HSE06@PBE predicts that the (010) γ-YDS surface (16.2 Å thick film) has a valence band maximum below the vacuum level of 7.74 eV.
PBE0@PBE predicts that the (100) surface of β-Ga2O3 (space group C2/m) (12.1 Å film) has a valence band maximum below the vacuum level of 8.79 eV.
PBE+D3 gives the (11$\bar{2}$0) Al$_3$PAs$_2$ surface (space group P3m1) (6.0 Å thick film) a valence band maximum below the vacuum level of 5.41 eV.
GGA-PBEsol gives the (010) CaMgC$_2$N$_4$ surface (space group C2/m) (6.9 Å thick film) a valence band maximum below the vacuum level of 5.01 eV.
PBEsol+D3(BJ) gives the (100) Al$_3$As$_2$Sb surface (space group Imm2) (8.3 Å thick film) a valence band maximum below the vacuum level of 5.10 eV.
GGA-PBEsol predicts that the (11$\bar{2}$0) Na$_2$TaNbO$_6$ surface (space group R$\bar{3}$) (5.5 Å thick film) has a valence band maximum below the vacuum level of 6.04 eV.
HSE06@PBE gives a slab model of the (11$\bar{2}$0) surface of YAlO$_3$ (yttrium orthoaluminate) (thickness: approx. 8 Å, indexing: ordered cell, substitution: S for outermost O) a valence band maximum below the vacuum level of 8.23 eV.
GGA-PBE gives the (11$\bar{2}$0) wurtzite boron phosphide surface (14.4 Å thick film) a valence band maximum below the vacuum level of 5.22 eV.
GGA-PBE predicts that the (010) CaHgF$_4$ surface (space group Cmmm) (11.1 Å thick film) has a valence band maximum below the vacuum level of 7.03 eV.
LDA predicts that the (100) ordered Ga$_{0.8}$Al$_{0.2}$Sb surface (space group Imm2) (6.6 Å thick film) has a valence band maximum below the vacuum level of 4.83 eV.
HSE03 gives the (11$\bar{2}$0) Tl$_3$Br$_2$I surface (space group P$\bar{6}$m2) (4.5 Å thick film) a valence band maximum below the vacuum level of 5.57 eV.
LDA gives the (11$\bar{2}$0) CdGePAs surface (space group R3m) (8.2 Å thick film) a valence band maximum below the vacuum level of 5.20 eV.
LDA gives a (001)-oriented surface of MgTe (magnesium telluride) (space group Fm$\bar{3}$m) (9.0 Å thick film) a valence band maximum below the vacuum level of 5.22 eV.
HSE06@PBE predicts that the (11$\bar{2}$0) ZnGaPS surface (space group R3m) (3.8 Å thick film) has a valence band maximum below the vacuum level of 6.45 eV.
LDA predicts that the (100) ordered Cd$_{0.8}$Zn$_{0.2}$Te surface (space group Imm2) (6.9 Å thick film) has a valence band maximum below the vacuum level of 5.41 eV.
GGA-PBE gives a neutral W monovacancy (V$_{\mathrm{W}}$) (next to 5 S and 1 Se) in a sheet of W$_3$S$_5$Se (27-atom host supercell) (remark: doubtful) a valence band maximum below the vacuum level of 5.20 eV.
GGA-PBE predicts that a free-standing 2D crystal of WSSe (remark: doubtful) has a valence band maximum below the vacuum level of 5.06 eV.
HSE06@PBE gives the (11$\bar{2}$0) ordered In$_{0.5}$Al$_{0.5}$Sb surface (space group R3m) (4.5 Å thick film) a valence band maximum below the vacuum level of 5.26 eV.
GGA-PBE gives the (110) PbSnTe$_2$ surface (space group P4/mmm) (9.7 Å thick film) a valence band maximum below the vacuum level of 4.18 eV.
GGA-PBEsol predicts that a (110)-oriented surface of tiemannite (mercuric selenide) (6.5 Å thick film) has a valence band maximum below the vacuum level of 5.27 eV. Measurements on HgSe (F-43m) find an ionisation energy of 5.8 eV (photoelectric threshold).
r²SCAN predicts that the (11-20) surface of MgS2 (space group R-3m) (10.0 Å film) has a valence band maximum below the vacuum level of 5.19 eV.
RPBE predicts that the (100) R-niobia surface (12.9 Å thick film) has a valence band maximum below the vacuum level of 5.40 eV. Experimentally, Nb2O5 (phase not stated) has an ionisation energy of 7.79 eV.
r²SCAN predicts that the (111) cesium hexaiodostannate(IV) double perovskite surface (13.3 Å thick film) has a valence band maximum below the vacuum level of 5.92 eV. In the lab, Cs2SnI6 (Fm-3m) shows an ionisation energy of 5.92 eV (approximate value, X-ray photoelectron spectroscopy).
GGA-PBE gives the (110) CsCl-type cesium iodide surface (space group Pm$\bar{3}$m) (9.9 Å thick film) a valence band maximum below the vacuum level of 4.90 eV. In experiments on CsI (Pm-3m), the ionisation energy is 6.45 eV (photoelectric threshold).
r²SCAN gives a sheet of PbSnO2 (space group P4mm) (1 layer) (remark: doubtful) a valence band maximum below the vacuum level of 5.99 eV.
HSE gives the (010) GeSc$_2$SeTe$_3$ surface (space group Imm2) (8.7 Å thick film) a valence band maximum below the vacuum level of 4.80 eV.
HSE06@PBE gives the (010) ordered Mg$_{0.5}$Zn$_{0.5}$O surface (space group Cm) (6.6 Å thick film) a valence band maximum below the vacuum level of 7.20 eV.
LDA gives the (010) surface of CaF2 (space group Pnma) (5.3 Å film) a valence band maximum below the vacuum level of 8.51 eV. As measured, CaF2 (Fm-3m) has an ionisation energy of 11.96 eV (printed as work function, Fermi energy plus half the gap).
optB88-vdW gives a free-standing 2D crystal of black arsenic (2 ML) a valence band maximum below the vacuum level of 4.73 eV.
GGA-PBE predicts that a free-standing 2D crystal of Sn$_2$PtSSe$_5$ (space group Cm) (layer count 1) (remark: doubtful) has a valence band maximum below the vacuum level of 6.12 eV.
PBE+D3(BJ) predicts that a free-standing 2D crystal of Bi$_2$Sb$_2$Se$_3$Te$_3$ (space group Cm) (2 ML) (remark: doubtful) has a valence band maximum below the vacuum level of 5.37 eV.
GGA-PBE gives the (11$\bar{2}$0) WZ gallium(III) arsenide surface (4.1 Å thick film) a valence band maximum below the vacuum level of 5.50 eV. Experimentally, GaAs (F-43m) has an ionisation energy of 5.56 eV.